Q: What does r2SCAN meta-GGA give for Ga5P3As2 (space group C2)?
A: The unit cell dimension a is 12.37 angstrom, the b is 5.536 angstrom, the c lattice constant is 8.749 angstrom, the density ρ is 4.633 g/cm3, the avg. NN distance rNN is 2.379 angstrom and the cell angle beta (conventional cell) is 135.0 °.

Q: What does HSE06 hybrid DFT give for Ni2In (space group Fd-3m) (on the lattice of Cu2In)?
A: The magnetization M is 0.44 μB per atom.

Q: What does N12 give for CuBC4N4 (copper(I) tetracyanoborate) (space group P-43m) (+2.4% biaxial strain in the (111) plane)?
A: The static dielectric constant ε0 is 3.1.

Task: estimate the r2SCAN meta-GGA result for AgCr4NiS8 (space group F-43m) (on the lattice of AgCr4NiSe8) (remark: doubtful: the run may have ended in a false, metastable or unconverged electronic or spin state; without LO-TO splitting).
Answer: ω_max(Γ) 350 cm^-1

Q: What does GGA-PBEsol give for AgCu2AsO4 (space group I-42m) (remark: without LO-TO splitting)?
A: The ω_max(Γ) is 671 cm^-1.

Q: What does MACE-MPA-0+D3(BJ) (machine-learned potential) give for ScNbS4 (space group P2/c)?
A: The average volume per atom is 20.0 Å³ per atom.

Q: What does GFN1-xTB (tight binding) give for B3NP2 (space group Imm2) (-1.5% uniaxial strain along [010])?
A: The strain energy Es is 3.238 meV atom⁻¹ and the uniaxial normal stress (compression negative) is -7.200 GPa.

Task: estimate the PET-OMat-S (machine-learned potential) result for ScCoSi (space group P4/nmm).
Answer: enthalpy of formation -0.80 eV/atom

Q: What does HSE06 hybrid DFT give for Hf2W3VC6 (space group P3m1)?
A: The enthalpy of formation is -0.32 eV/atom.

Q: What does GGA-PBEsol give for SnGeSSe (space group Pmmn) (at 1 GPa) (remark: without LO-TO splitting)?
A: The ω_max(Γ) is 185 cm^-1.

Q: What does PET-OMat-S (machine-learned potential) give for WPtNi2 (space group I-4m2) (remark: without LO-TO splitting)?
A: The ω_max(Γ) is 243 cm^-1.

Q: What does MACE-MPA-0 (machine-learned potential) give for Co3NiAl4 (space group Im-3m)?
A: The wavenumber of the lowest-lying optical phonon at the Brillouin zone centre (negative if imaginary) is 151.8 cm^-1.